Simulation summary

## KLiTa2O6 (space group Pmm2)
PET-MAD-S 1.6 (machine-learned potential) results
bulk modulus: 156 GPa

## ordered W0.5Mo0.5PtAl2 (space group #47)
DFT-PBEsol results
bulk modulus: 192 GPa

## Ca2ReNi2 (space group C2/m)
PET-OMat-S (machine-learned potential) results
bulk modulus: 74 GPa

## ordered Cs0.5Rb1.5PtH2 (space group #38)
DFT-PBEsol results
bulk modulus: 17 GPa

## Ag4CaP2 (space group R-3m)
PET-OMat-S (machine-learned potential) results
bulk modulus: 69 GPa

## InTlCs2Cl4 (space group #10)
DFT (LDA) results
bulk modulus: 24 GPa

## HfZr2Se3Te3 (space group Cm)
rVV10 results
bulk modulus: 29 GPa

## PtLa2Se (space group #166)
HISS results
bulk modulus: 69 GPa

## SrTlSCl (space group #160)
DFT-PBEsol results
bulk modulus: 21 GPa

## ordered Hg0.5Zn0.5SnTe2 (space group #12)
PET-MAD-S 1.6 (machine-learned potential) results
bulk modulus: 44 GPa

## YAlO3 (space group #148)
DFT-PBEsol results
bulk modulus: 179 GPa
experiment: YAlO3 (Pnma): bulk modulus 192 GPa

## PdBaSbO6 (space group #149)
DFT-PBEsol results
bulk modulus: 93 GPa